With DFT-r2SCAN, we obtain for an extra Ni atom in amorphous In2O3 (charge -1, mean over cells' lowest sites) (remark: this method missed its lab check; a learned potential made the glass; charge or spin leaves the guest in some cells) a d_NN of Ni of 1.93 Å. With DFT-r2SCAN, we obtain for Ni_i at the core of the undissociated screw dislocation in silicon in Fd-3m (Burgers vector 1/2⟨110⟩, line along ⟨110⟩, core structure: glide set, reconstructed with a double period, one defect per 15.4 Å of line) a d_min(Ni–X) in bulk, X = any neighboring atom, charge state 0 of 2.29 Å, a q_Löwdin(Ni), bulk, defect charge 0 of 0.51 e and a defect-induced volume change upon relaxation in the bulk, charge 0 of 4.3 Å3.